Calculated properties

Q: What does HSE06 give for triclinic C₉H₈N₄O₂S (P1̄)?
A: The computed minimum direct band gap is 2.57 eV and the computed band-gap energy (incl. SOC) is 2.57 eV.

Task: estimate the r²SCAN+U result for orthorhombic Al₄VO₇ (Cmcm).
Answer: VB1–VB2 splitting in the spin channel of the VBM 0.05 eV

Task: estimate the r²SCAN+rVV10 result for triclinic C₄H₅AgN₄S₂ (P1̄).
Answer: minimum nitrogen–hydrogen bond distance d_min 1.03 Å, minimum carbon–hydrogen bond distance d_min 1.08 Å, minimum carbon–nitrogen bond distance d_min 1.18 Å, minimum carbon–sulfur bond distance d_min 1.63 Å and minimum silver–nitrogen bond distance d_min 2.33 Å

Q: What does r2SCAN give for antiperovskite Na₃OCl?
A: The average atomic basin volume of sodium from Bader analysis is 9.6 Å³, the average atomic basin volume of oxygen from Bader analysis is 21.5 Å³ and the average atomic basin volume of chlorine from Bader analysis is 38.8 Å³.

Q: What does r²SCAN+rVV10 give for monoclinic FeTa₂S₆ (Cm)?
A: The ΔEf is -0.95 eV/atom.

Q: What does r2SCAN give for tetragonal Be₄Te₃Se (P4̄m2)?
A: The in-plane (ab) hole effective mass is 0.37 mₑ and the c-axis hole effective mass is 0.52 mₑ.

Q: What does r²SCAN+U give for rhombohedral Cu₂Ti₃Nb(PO₄)₆ (R3)?
A: The magnetic moment on the niobium atom is 0.04 Bohr magnetons.

Task: estimate the r²SCAN+rVV10 result for rhombohedral LiSc₂PaSe₆ (R3).
Answer: E_above_hull 67 meV atom⁻¹, cohesive energy 5.00 eV/atom, mass density 5.30 g cm⁻³ and formation energy with SOC -1.693 eV/atom

Task: estimate the r²SCAN+U result for trigonal SrFeTeO₆ (P3̄1c).
Answer: n(Fe 3d) per atom summed over filled states 5.6, occupied Fe 3d band center relative to the valence band maximum -5.89 eV, n(Te 5s) per atom summed over filled states 0.7, occupied Te 5s band center relative to the valence band maximum -9.60 eV, n(Te 5p) per atom summed over filled states 1.2 and occupied Te 5p band center relative to the valence band maximum -5.57 eV

Q: What does r²SCAN+U+rVV10 shifted to the HSE06 gap give for rhombohedral Na₂AgCrBr₆ (R3)?
A: The ordinary-ray index of refraction at a wavelength of 589 nm is 2.27 and the nc(589 nm) is 2.32.

Q: What does r²SCAN+rVV10 shifted to the HSE06 gap give for triclinic C₆H₈Cu₂I₂N₂ (P1̄)?
A: The index of refraction at 24° to the a-axis for a wavelength of 589 nm is 1.95, the refractive index at 589 nm at 50° to the c axis is 2.04 and the n(589 nm) at 36° from the b axis is 2.08.

Task: estimate the r2SCAN result for Hf2N2S (P-3m1).
Answer: average atomic basin volume of hafnium from Bader analysis 11.1 Å³, average atomic basin volume of nitrogen from Bader analysis 13.0 Å³ and average atomic basin volume of sulfur from Bader analysis 23.0 Å³

Task: estimate the r2SCAN result for tetragonal YMg₄Ag₅ (P4/mmm).
Answer: G 29.6 GPa, Young's modulus E 77.6 GPa, Poisson's coefficient ν 0.31, mass density 6.27 g cm⁻³, bulk modulus (K) 68.7 GPa and universal anisotropy 1.9

Q: What does r2SCAN give for rhombohedral BaHf(BO₃)₂ (R3̄)?
A: The minimum boron–oxygen bond distance d_min is 1.37 Å, the minimum hafnium–oxygen bond distance d_min is 2.07 Å and the minimum barium–oxygen bond distance d_min is 2.80 Å.

Q: What does r²SCAN shifted to the HSE06 gap give for defect chalcopyrite ZnGa2Se4 (I-4)?
A: The long-wavelength refractive index is 2.57, the ε∞ is 6.62, the real part of the complex refractive index at 589 nm is 2.78, the Δn (long-wavelength limit) is 0.007, the Δn(589 nm) is 0.011 and the lowest photon energy with direct absorption coefficient α_dir ≥ 1 μm⁻¹ is 2.55 eV.

Q: What does r2SCAN give for tetragonal Hf₄Ru₅Sn (P4/mmm)?
A: The Drude plasma energy ħΩ_p is 2.83 eV, the rms band velocity at the Fermi level is 6.28 ×10⁵ m/s, the ρλ is 41.6 ×10⁻¹⁶ Ω m², the minimum unscreened plasma frequency is 0.77 eV, the ħω_p (max) is 3.42 eV and the resistivity–mean free path product along the best axis is 28.5 ×10⁻¹⁶ Ω m².

Task: estimate the r2SCAN result for rhombohedral Li₃EuMnN₃ (R3̄).
Answer: Eu quadrupolar coupling magnitude 200 MHz, highest-frequency Eu NQR line 59.9 MHz, electric field gradient Vzz at Mn 2.44 ×10²¹ V/m², η of the EFG at Mn 0.00, Mn quadrupolar coupling magnitude 19.4 MHz and highest-frequency Mn NQR line 5.83 MHz

Task: estimate the r²SCAN+rVV10 result for Rb2AcNpTe4 (P2/m).
Answer: effective mass of holes at an angle of 3° to [101] 1.3 mₑ, m*h,b 1.5 mₑ and effective hole mass mh parallel to [101̄] 20 mₑ

Task: estimate the r2SCAN result for monoclinic Sc₈NiAu₂ (C2/m).
Answer: minimum scandium–nickel bond distance d_min 2.64 Å and minimum scandium–gold bond distance d_min 2.70 Å

Q: What does r²SCAN+U+rVV10 shifted to the HSE06 gap give for CoAuF6 (P-1)?
A: The long-wavelength refractive index is 1.79, the ε∞ is 3.19, the real part of the complex refractive index at 589 nm is 1.84, the Δn (long-wavelength limit) is 0.306, the Δn(589 nm) is 0.349 and the constringence is 17.

Q: What does HSE06 give for CrVO3 (R-3)?
A: The magnitude of the largest Cr magnetic moment within atomic spheres is 2.44 Bohr magnetons and the magnitude of the largest V magnetic moment within atomic spheres is 1.53 Bohr magnetons.

Q: What does r²SCAN+U+rVV10 give for trigonal MnIrBr₆ (P3̄1m)?
A: The volume is 27.9 Å³ per atom.

Task: estimate the r²SCAN+U result for LiPbCeBr6 (P-31c).
Answer: ΔEf -1.71 eV/atom

Task: estimate the r2SCAN result for Y2AgBiO6 (R3).
Answer: volume 14.8 Å³ per atom